Calculated properties

When the thermal CoSi2 ALD cycle Co(iPr-DAD)2/purge/SiH2I2/purge on Co/Si-terminated CoSi2(110) (doses: 10 Pa for 2 s then 100 Pa for 10 s, with 5 s purges, iPr-dad: 1,4-diisopropyl-1,4-diazabutadiene) is calculated with a mean-field microkinetic model on rev-vdW-DF2 (worse than guessing on published processes) (remark: this model missed its lab check; the model has no sink for the precursor's carbon, so any that stays limits growth; some by-products' volatility is assumed; no growth of CoSi2, with solid C favoured; that may be false, as this functional puts deposition too far uphill; not yet steady), the net Co growth per cycle (100 °C) is 0.0058 atoms/nm² and the net Si growth per cycle (100 °C) is 0.012 atoms/nm².